Calculations on Mg2Ta2V2O9 (P-3c1, #165) with HSE06 yield an average volume per atom of 11 Å^3/atom.

With r2SCAN, we obtain for K2HfO2(O2) (C2/c, #15) an average volume per atom of 16 Å^3/atom.